Calculated properties

Task: estimate the r2SCAN+rVV10 result for the etch step (*O)3SiF + HF(g) → (*O)2SiF2 + *OH (HF breaking the Si-O back bond, with a neighbouring group of the surface as the proton's relay) on α-quartz SiO2(10-10) with 7.6 vicinal silanols per 100 Å² (1.31 nm² cell).
Answer: lower bound on the transition state's imaginary frequency 270 cm-1

Q: What does r2SCAN+rVV10 give for the reaction ZrCl4 → ZrCl3* + Cl* (dissociative adsorption) on bare anatase TiO2(101) (1.16 nm² cell) (remark: so low a frequency is only rough)?
A: The lower bound on the transition state's imaginary frequency is 92 cm-1.